Computed values

Task: estimate the DFT (r2SCAN) result for PtCd (P4/mmm).
Answer: volume per atom 17.0 Å³ per atom